First-principles data

Within r2SCAN, Cu substituting for Ru (next to 1 Co, 4 Ru, 8 Si and 1 W) in WRu₃CoSi₅ [P4mm, #99] (1 out of 12) is found to have an a of 2.916 Å, a c lattice constant of 14.48 Å, a ⟨dNN⟩ (dopant site, 14-fold coordination) of 2.708 Å and a change in cell volume per atom of 0.143 %.

Ga substituting for Sn (site 3 of 3) in ScFe₆Sn₆ [P6/mmm, #191] (1 out of 18) was studied in PBEsol, where its substitution energy equals 0.0 eV.

Within AM05, BaAgSF [P4/nmm, #129] is found to have a calculated band-gap energy of 1.5 eV.

AgCrSnSe4 [Imma] was studied in GAM, where its heat of formation equals -0.2 eV atom⁻¹.